Crystal & Symmetry & System & Theory & Remark & Result \\
\hline
amorphous InGaZnO4 of low density (4.75 g/cm³) & - & Ga atom (bonded to 4 O; 3.37 Å from the defect) at an O vacancy holding two H (charge +2; as one H on metal and a hydroxyl; the missing O was bonded to 2 In, 1 Ga and 1 Zn; nearest metals Ga at 1.9 Å, In at 2.2 Å, In at 2.6 Å, Zn at 2.6 Å and Zn at 3.5 Å) & DFT-r2SCAN & not checked against measurements; a learned potential made the glass; without the cell's charged background, about 0.2 eV higher per unit of positive charge; with the core hole its sign may differ & Ga 1s binding energy shift in the initial-state approximation, relative to the Ga mean in the pristine film 0.14 eV; initial-state ΔBE(Ga 1s) vs. the same atom without the defect 0.18 eV \\
antiparallel bilayer of HfS2 on ZrS2 in AbC CbA stacking & - & bottom-up stacking notation, uppercase anions, strained into a commensurate 1×1 cell & HSE06-D3(BJ) on r2SCAN+rVV10 geometries & not checked against measurements; sensitive to the layer spacing, which this method didn't relax & energy difference relative to the AbC AcB stacking configuration 98.17 meV per unit cell \\
gas-phase ion-pair formation e⁻ + Mo(NtBu)Me → MoMe⁻ + NtBu⁺ (rearranged) + e⁻ & - & - & r2SCAN-D4//ωB97X-D3(BJ) & not checked against measurements & thermodynamic threshold (T = 0 K) 9.60 eV \\
gas-phase dissociative electron attachment e⁻ + SiMeBr → SiMe + Br⁻ & - & - & ωB97M-V//ωB97X-D3(BJ) & not checked against measurements & thermodynamic threshold (T = 0 K) 0.63 eV \\
hcp Ru(0001) / 7.1 N atoms per nm² / fcc Rh(111) junction & - & from bottom to top, strain no more than 0.3%, close-packed rows aligned & DFT-r2SCAN & this method missed its lab check; an idealized interface; it has moments that may be an artifact & work of separation W_sep at the weakest plane 2.87 J/m² \\
reaction Ru(tmm)(CO)3* → Ru(CH2C(CH)CH2)(CO)3* + H* on Ru(10-11) & - & tmm: trimethylenemethane & rev-vdW-DF2 & - & TS C···H distance (bond cleavage) 1.67 angstrom; ν_imag of the transition state (magnitude, slab frozen) 896 cm⁻¹; Bader charge on the adsorbate in the transition state (net) -1.43 e; ZPE correction to Ea,fwd -0.18 eV \\
carbon-doped oxide (SiCOH) with two CH3 for every three Si (amorphous Si₂₇C₁₈O₄₅H₅₄ model) & - & reaction Si-CH3 + CH3OH → Si-OCH3 + CH4 of one molecule with one Si-CH3 bond, scission of a representative 1.83 Å bond, with 3 O and 1 C around the attacked silicon and 3 H and 1 Si around the leaving carbon, whose other bonds lie 108°, 111° and 113° from it & transition-state theory on r2SCAN+rVV10 & not checked against measurements; the glass is a bond-switching model; no tunnelling or back reaction & pre-exponential factor including the ZPE term at 900 °C (log10 of the value in s⁻¹) 12.6 \\
hydrogenated amorphous silicon-carbon alloy (a-SiC:H) with 42 at.% H (model composition Si₄₀C₄₄H₆₀) & - & one HCl molecule, TS structure, migration bottleneck in one model cell, d(center–nearest atom) = 1.82 Å in the pristine glass, shortest contact r(H···H) = 1.23 Å & r2SCAN+rVV10 & the glass is a bond-switching model; for the intact gas, which may also react with the glass; a lower path may be missing & net Bader charge on the molecule -0.08 e; intramolecular bond distance 1.332 angstrom; maximum host-atom displacement 1.45 angstrom; distortion energy of the glass matrix 0.68 eV \\
bridged organosilica glass (SiCOH) with 25% CH₂ and 75% O bridges (simulated as Si₃₂C₁₆O₄₈H₃₂) & - & reaction Si-C + NH3 → Si-NH2 + H-C of one molecule with one Si-C bond, one bond picked for low TS energy, initial length 1.88 Å, attacked Si coordination: 1 O + 3 C, leaving C coordination: 2 H + 2 Si (103°, 112°, 120° to the bond), values at the TS & r2SCAN+rVV10 & the glass is a bond-switching model & imaginary wavenumber ν̃‡ with the spectator glass atoms fixed 340 cm⁻¹; internuclear distance r between the attacked silicon and the leaving carbon 2.71 angstrom; Si–N_mol distance at the attacked Si 1.85 angstrom; internuclear distance r from the transferred H to the N of the attacking molecule 1.07 angstrom; d(C_leaving–H_transferred) 1.86 angstrom \\
Nb(CH₃)₂(a) → Nb(CH₂)(CH₃)(a) + H(a) on the Si-terminated (101̄2) face of NbSi₂ & - & - & optB88-vdW//rev-vdW-DF2 & the same calculation in rev-vdW-DF2 missed its lab check; a bond is so stretched that an adsorbate may be little more than its pieces & activation barrier relative to the adsorbed reactant 0.91 eV \\
NiSi & Pnma & randomly placed interstitial H atoms, 3.1 per 100 lattice sites, atoms at rest, averaged over directions & PBEsol + Kubo-Greenwood & not checked against measurements; the extrapolation to zero broadening is over 20% unsure; may be somewhat high, as the method gives the perfect crystal a resistivity too & residual electrical resistivity 3.4 micro-ohm cm; specific residual resistivity of the defects ρ0/c 1.1 μΩ cm per % of sites \\
a single Mo adatom on Cu(111) with Sb in a quarter of its top layer & - & - & RPBE & the same calculation in r2SCAN+rVV10 missed its lab check on metal adatoms; functionals disagree on its spin; the added element's arrangement is assumed & adatom binding energy relative to the free atom (negative = bound) -2.043 eV \\
gaseous Zr(O)H2 & - & name: dihydridooxozirconium & binary-encounter-Bethe (BEB) theory on Hartree-Fock orbitals with an ωB97M-V threshold & not checked against measurements; Hartree-Fock's electronic state may differ from DFT's & k_ion (Maxwellian electrons, kBT = 2 eV) 2.1e-16 m³/s; k_ion (Maxwellian electrons, kBT = 3 eV) 1.8e-15 m³/s; k_ion (Maxwellian electrons, kBT = 5 eV) 1.1e-14 m³/s; k_ion (Maxwellian electrons, kBT = 10 eV) 5.4e-14 m³/s \\
a-InGaZnO (In:Ga:Zn = 2:1:1) & - & O atom (bonded to 2 In and 1 Ga; 2.60 Å from the defect) at an O vacancy holding one H (charge -1; as H on metal; the missing O was bonded to 1 In, 1 Ga and 2 Zn; nearest metals In at 1.8 Å, Zn at 2.0 Å, Zn at 2.3 Å, Ga at 2.7 Å and Ga at 3.5 Å) & LAK on r2SCAN geometries & such values missed their lab check; a learned potential made the glass; it may ionize in a larger cell; metals trap two of the electrons, and in HSE06 such forms are almost never as stable as charge +1; the sign means little, as η is near 1 & ¹⁷O NMR quadrupolar coupling parameter C_Q -3.30 MHz \\
HfB₂ & P6/mmm, no. 191 & Cu in solid solution, rich limits from the elemental reference phases or the onset of spontaneous vacancy formation, neglecting secondary compound phases & optB86b-vdW on r2SCAN geometries & the same calculation in r2SCAN missed its lab check; may not be converged with the cell's size; this route is in doubt & equilibrium activation energy Q for diffusion via Hf vacancies in the Hf-rich limit, measured from its lowest-energy site 13.18 eV; activation energy for Hf-vacancy-mediated diffusion at equilibrium under B-rich conditions, referenced to the most stable site 6.22 eV \\
gas-phase reaction Al(CH3CH(CH3)O)(CH3)2 + cyclo[NHSiH2NHSiH2] → Al(cyclo[NSiH2NHSiH2])(CH3CH(CH3)O)(CH3) + CH4 & - & second reactant: a molecular model of a silazane ring of two Si; surface modeled: silicon nitride & PW6B95-D3(BJ)//ωB97X-D3(BJ) & not checked against measurements; a structure keeps a stray imaginary mode & enthalpy of reaction at 298 K -122.3 kJ/mol \\
reaction Ti(CH3)2Cp2* → Ti(CH2)(CH3)Cp2* + H* on Si-terminated TiSi(210) (axes b < c < a) & - & - & harmonic transition-state theory on r2SCAN+rVV10//rev-vdW-DF2 & the same calculation in rev-vdW-DF2 missed its lab check on barriers; the barrier may be too low, as DFT didn't follow the whole path & log10 k_fwd (s⁻¹) at 200 °C 2.4; log10 k_fwd (s⁻¹) at 300 °C 4.1; log10 k_fwd (s⁻¹) at 400 °C 5.4; log10(k_rev/s⁻¹) at 300 °C, per site at unit coverages 1.3; log10 γ at 300 °C, γ = reaction probability per gas-surface collision -4.1 \\
wurtzite AlN with 4.17% Be on the cation sublattice and 4.17% O on the anion sublattice & - & zero pressure, single Al₄₆Be₂N₄₆O₂ SQS realization, lowest switching path found with all atoms free to move independently, 48 f.u. & HSE06 on r2SCAN+rVV10 geometries & not checked against measurements & ΔEsw (switching barrier) 88.8 meV per formula unit \\
SiF(CH₂SiH₃)₃ + H₂O reaction yielding SiH₃(CH₃) + SiF(OH)(CH₂SiH₃)₂ in water & - & purely implicit solvation in pure water, undissociated molecules at 1 M & ωB97M-V/SMD//B3LYP-D4 & checked against only a few measurements & Gibbs free energy change for the reaction at 25 °C -97.0 kJ/mol; electronic energy difference ΔEel (products minus reactants) -81.1 kJ/mol \\
amorphous Al₂O₃ surface at a coverage of 7.2 F atoms per nm² & - & surface Al atom (bonded to F and 4 O, and to Br of the adsorbate; 1.8 Å below the adsorbate-free surface's top heavy atom) beside intact adsorbed HBr, adsorption density 0.90 nm⁻² & PBEsol ΔSCF on r2SCAN+rVV10 geometries & its lab check passed, but had no case like this; one small patch, and a learned potential made the glass; the surface is metastable, as it has a lower form; a bond of the surface opens & binding energy offset of the aluminum 2p3/2 photoemission peak from the substrate's own peak 0.58 eV \\
bare θ-TaN(0001), ending in Ta & - & etch step HBr(g) → Br (on 3 Ta) + H (on 3 Ta) (HBr breaking its H-Br bond), 0.89 nm² supercell & rev-vdW-DF2//r2SCAN+rVV10 & not checked against measurements; its electronic state is in doubt; the surface is metastable, as it has a lower form & energy change from the separated reactants to the product -3.90 eV \\
rutile (001) TiO₂/HfO₂ SL & - & layers alternately 2 and 2 cation planes thick, unstressed P4̄21m cell, parent rutile coordinate system with a ≤ b & DFT (LDA) & the same calculation in PBEsol on the r2SCAN+rVV10 structure missed its lab check; functionals give different space groups & optical relative permittivity parallel to a 5.93; ε∞ (E ∥ b) 5.93; high-frequency dielectric constant along c 6.64 \\
Si(100)-2×1:H, with a single H on every dimer atom & - & reaction TiBr4 → TiBr3* + Br* (opening one of the surface's Si-Si bonds), 10 Pa gas pressure, 1.18 nm² cell & transition-state theory on r2SCAN+rVV10 & this method missed its lab check on sticking probabilities; the product can fall back, so it assumes a further step that takes 1 s; with estimated vibrations & log10 of the net rate per site in s⁻¹ at 150 °C, for this reaction in the absence of competing ones -20.2; log10 of the net rate per site in s⁻¹ at 250 °C, for this reaction in the absence of competing ones -19.0; log10 of the net rate per site in s⁻¹ at 350 °C, for this reaction in the absence of competing ones -18.1; log10 of the net rate per site in s⁻¹ at 450 °C, for this reaction in the absence of competing ones -17.5 \\
rutile TiO2 with 7 Sn for Ti in 8 formula units & - & one quasi-random cell, stress-free, space group Immm, the ideal rutile cell's axes a ≤ b & DFT-PBEsol & the same calculation in PBEsol on the r2SCAN+rVV10 structure missed its lab check & optical relative permittivity parallel to a 4.74; ε∞ (E ∥ b) 4.74; high-frequency dielectric constant along c 5.26 \\
TaCl₅⁻ formation from gaseous TaCl₅(NH₃) by electron-induced dipolar dissociation with loss of NH₃⁺ & - & - & B2GP-PLYP-D3(BJ)//ωB97X-D3(BJ) & not checked against measurements & thermodynamic threshold (T = 0 K) 8.82 eV \\
reaction hfac* + HI* → Hhfac* + I* on Ir(111) & - & Hhfac: hexafluoroacetylacetone (enol), hfac: hexafluoroacetylacetonate & harmonic transition-state theory on r2SCAN+rVV10//rev-vdW-DF2 & the same calculation in rev-vdW-DF2 missed its lab check on barriers & base-10 logarithm of the per-site forward rate constant in s⁻¹ at 200 °C and unit coverages 10.7; base-10 logarithm of the per-site forward rate constant in s⁻¹ at 300 °C and unit coverages 10.9; base-10 logarithm of the per-site forward rate constant in s⁻¹ at 400 °C and unit coverages 11.1; log10(k_rev/s⁻¹) at 300 °C, per site at unit coverages -3.9 \\
step c-[CH(SiCl₃)CHCHCHCH](ad) → c-[CH(SiCl₂)CHCHCHCH](ad) + Cl(ad) on the Si-terminated (011) facet of PtSi (b < a < c) & - & - & rev-vdW-DF2 & this method missed its lab check & activation barrier relative to the adsorbed reactant 1.09 eV; transition-state energy referenced to the vapor-phase reactant -1.06 eV \\
O interstitial in an amorphous In-Zn mixed oxide (In:Zn = 1:2 by moles of metal) & - & at a site where it rests at charge 0 as a peroxide ion, with O bonded to Zn at 1.94 Å, In at 2.29 Å, In at 2.55 Å, and O bonded to Zn at 1.99 Å, In at 2.18 Å & HSE06 (relaxed in HSE06) & a learned potential made the glass; not checked against measurements, and a related check on crystals missed; one site in one model & correlation energy U -0.50 eV \\
a-Si₂N₂O with mixed termination (1.7 NH₂ + 3.4 OH + 3.4 NH per nm²) & - & reaction Mo(CO)6 → Mo(CO)5* + CO, 10 Pa gas pressure, 1.18 nm² cell & transition-state theory on optB88-vdW//r2SCAN+rVV10 & r2SCAN+rVV10 missed its lab check on sticking probabilities; its edge-sharing tetrahedra may be unusually reactive; one patch of a glass that a learned potential made; the slab has a lower form & Arrhenius activation energy of the surface reaction starting from the adsorbed state at 250 °C 1.15 eV; log10 k_fwd (k_fwd in s⁻¹, adsorbed reactant) at 250 °C 2.1; log10(k_−1/s⁻¹) for the reverse step at 250 °C 8.7; lg of the reactive collision probability at the surface at 250 °C -8.8 \\
AlH₃F(a) → AlH₂F(a) + H(a) on the Al-terminated (100) face of RuAl & - & - & rev-vdW-DF2 & this method missed its lab check & activation barrier relative to the adsorbed reactant 0.99 eV \\
gaseous LiBr & - & name: lithium bromide & ωB97M-V//ωB97X-D3(BJ) & - & Li 2s character of the excess-electron orbital in the relaxed anion 75 %; proportion of the added electron's orbital lying outside the occupied shells of the free atoms at the optimized anion geometry 21 %; r_rms of the extra electron's orbital in the relaxed anion 3.4 angstrom \\
perovskite SrTiO3 with 1 Hf for Ti in 4 formula units & - & (001) film at +2% biaxial strain, space group P1, pseudocubic axes a ≤ b, single domain at 0 K and fixed strain & r2SCAN+rVV10 with PBEsol's Born charges and ε∞ & this method missed its lab check; for one orientation of the dopants; the cell is polar, so this may be a frozen ferroelectric's response; omits the quantum motion that keeps real SrTiO3 non-polar & orientationally averaged static dielectric constant 71.0; static out-of-plane permittivity 99.6; εs along a 55.2; εb(0) 58.3; zero-frequency relative permittivity for E ∥ c 99.6 \\